r2SCAN gives a vacancy of Ga next to interstitial H in InGaZnO4 (P2/m) (with its cations ordered, net spin 1 μB at charge -1 and 0 μB at charge -2) (remark: one charge is never the lowest (negative U); from an extrapolated curve; such barriers missed their lab check, and real ones can be far lower) a classical capture barrier from the configuration-coordinate curves (hole capture at charge -2) of 0.05 eV.
r2SCAN+rVV10 gives NH3 adsorbed on α-cristobalite SiO2(101) with 2.4 OSiMe3 and 2.4 OH per nm² (coverage 0.61 per nm², intact) (remark: one of several forms of this termination) a net Bader charge on the adsorbate of 0.07 e and a vacuum level shift on adsorption of -0.22 eV.
RPBE ΔSCF on r2SCAN+rVV10 geometries predicts that a surface Ru atom (bonded to 9 Ru, and to Cl and Si of the adsorbate; level with the adsorbate-free surface's top heavy atom) beside intact adsorbed SiCl2 on bare Ru(0001) (coverage 0.99 per nm²) (remark: its lab check passed, but had no case like this; at best metastable, as a reacted form is lower) has a core-level Ru 3d5/2 binding energy (from the Fermi level, calibrated to one measured line) of 279.77 eV and a core-level Ru 3d5/2 binding-energy shift (relative to the substrate's own line) of -0.23 eV.
HSE06 on r2SCAN+rVV10 geometries predicts that polar orthorhombic (Pca21) HfO2 (clamped to the polar phase's (001) plane at -3% biaxial strain, in its own lowest orientation) (remark: not checked against measurements) has a highest filled level relative to the polar Pca21 film's (aligned at the anions) of -0.11 eV and a lowest empty level relative to the polar Pca21 film's (aligned at the anions) of -0.12 eV.
DD-r2SCAN predicts that interstitial H in diamond cubic Si (Fd-3m) (net spin 0 μB at charge +1 and 1 μB at charge 0) (remark: one charge is never the lowest (negative U); such barriers missed their lab check, and real ones can be far lower) has a Marcus capture barrier (electron capture at charge +1) of 0.28 eV.